| formula | space group | method | high-frequency dielectric constant ε∞ (r2SCAN) |
|---|---|---|---|
| Ag3AsSe3 | R3c | DFT (r2SCAN) | 9.66 |
| BaCuTe3Y | Cmcm | DFT (r2SCAN) | 8.12 |